Calculated properties

[scalar-relativistic r2SCAN] an isolated pair of neutral Sr and Hg atoms, lowest electronic state found: energy difference ΔE between the second-lowest and lowest electronic configurations found at a separation of 1.5 Å = 0.63 eV, energy difference ΔE between the second-lowest and lowest electronic configurations found at a separation of 1.6 Å = 0.40 eV, energy difference ΔE between the second-lowest and lowest electronic configurations found at a separation of 2 Å = 0.34 eV, energy difference ΔE between the second-lowest and lowest electronic configurations found at a separation of 2.2 Å = 0.46 eV, energy difference ΔE between the second-lowest and lowest electronic configurations found at a separation of 2.4 Å = 0.18 eV, energy difference ΔE between the second-lowest and lowest electronic configurations found at a separation of 2.6 Å = 0.08 eV
[HSE06+rVV10 on r2SCAN+rVV10 geometries] single Pt atom on free-standing graphene with a single C vacancy (biaxial tension, 2%) (remark: the same calculation in r2SCAN+rVV10 missed its lab check): E_bind at the most favourable binding site, free-atom reference, positive when bound = 7.99 eV, energy at the top of the pass-through barrier, relative to the atom far from the sheet = -5.65 eV, energy relative to an adatom on the pristine sheet at its deepest site = -6.24 eV, energy relative to an adatom on the pristine sheet at the transition state for passing through = -3.90 eV
[optB88-vdW//rev-vdW-DF2] reaction Cu(acac)2* → Cu(acac)* + acac* on Al-terminated θ-CuAl2(001) precovered with 5.5 CH3 per nm², 1.83 nm² cell, acac: acetylacetonate (remark: the same calculation in rev-vdW-DF2 missed its lab check on clean surfaces' barriers; the saddle has no imaginary mode on a rigid slab; the surface itself rearranges; the layer rearranges into a higher form than its reference, and a lower one may exist): apparent activation energy relative to the gas-phase reactant = -3.20 eV
[scalar-relativistic Hartree-Fock] isolated neutral K–Br atom pair, lowest-lying state found, unrestricted orbitals (remark: unlike r2SCAN's): net number of unpaired electrons at 1.5 Å = 2
[ωB97M-V//ωB97X-D3(BJ)] gas-phase ion-pair formation e⁻ + Ru(allyl)Cl(CO)3 → RuCl(CO)3⁻ + allyl⁺ + e⁻ (remark: not checked against measurements): thermochemical threshold Eth(0 K) = 8.01 eV
[r2SCAN ΔSCF] baddeleyite-type hafnium oxide, Mg dopant on a Hf site, charge -2, atom: O with 2 Hf at 1.99 to 2.07 Å and 1 Mg at 2.07 Å, 2.1 Å from the defect (remark: such values missed their lab check): O 1s BE shift referenced to the same crystallographic site in the pristine host = -0.97 eV, O 1s XPS chemical shift vs. the mean of all oxygen sites in the defect-free crystal = -1.22 eV, initial-state component of the oxygen 1s XPS chemical shift, referenced to the same crystallographic site in the defect-free host = -1.01 eV, ΔEB(O 1s) due to final-state effects (vs. the same site in the pristine host) = 0.04 eV
[LDA] h-BN-like Al0.75Sc0.25N with 4.17% La substitution on the cation sublattice, layers constrained to be planar, stress-free, Al34Sc12La2N48 SQS supercell, one configuration (remark: not checked against measurements): energy relative to the wurtzite phase = 125.8 meV per formula unit
[r2SCAN+rVV10] Si0.5Ge0.5(100)-(2×1), initially with one H on each dimer atom, in which 4.9 H per nm² have been swapped for Cl, removal of one surface atom as GeCl(g), 1.23 nm² supercell (remark: not checked against measurements; an upper bound; one random arrangement of the alloy): lowest-energy removal cost among the sites examined, any ligands taken off the surface = 5.13 eV